Task: estimate the MS0 result for oxygen-site bromine (next to 1 W) in wolframite-type MgWO$_{4}$ [P2/c] (1 of 16 replaced) (remark: doubtful: it includes the strain energy of another functional's geometry).
Answer: substitution energy E$_{sub}$ 5.20 eV